Calculated properties

Calculations on Cl6NaTl2Y (I4/m) with r2SCAN yield a formation energy from the elements of -1.98 eV/atom.
With r2SCAN, we obtain for Ni3RhAs2 (P4mm) a formation energy from the elements of -0.28 eV/atom.
Calculations on Na2SnCl6 (R-3) with r2SCAN+rVV10 yield a formation energy from the elements of -1.66 eV/atom.
Calculations on Cr2La3N6 (I4/mmm) (non-spin-polarized) with r2SCAN yield a formation energy from the elements of -1.16 eV/atom.
With r2SCAN+rVV10, we obtain for CsAcRh4As4 (P4/mmm) a formation energy from the elements of -0.82 eV/atom.
Calculations on AlAu2Hf (Fm-3m) with r2SCAN+rVV10 yield a formation energy from the elements of -0.52 eV/atom.
With r2SCAN, we obtain for BaNbS3 (P6_3/mmc) a formation energy from the elements of -1.74 eV/atom.
With r2SCAN, we obtain for Hf2N2S (P63/mmc) a formation energy from the elements of -2.00 eV/atom.